| formula | space group | theory | average volume per atom [Å³ per atom] |
|---|---|---|---|
| Ti8C2N | C2/m | r2SCAN | 13.9 |
| MnNa3OS3 | Cmc21, #36 | r2SCAN | 20.7 |
| Cs3Na2I3Br2 | I4/mmm | r2SCAN+rVV10 | 44.7 |
| BiRuTe | P21/c, #14 | r2SCAN | 23.6 |
| AlLaMgPt | Cmc21, #36 | r2SCAN | 21.9 |
| Br8CaFe2Tl | P1, #1 | r2SCAN+U+rVV10 | 32.2 |
| Cu5SnU | P63/mmc, #194 | r2SCAN | 15.5 |
| C17H17BrO4 | P-1 | r2SCAN+rVV10 | 9.9 |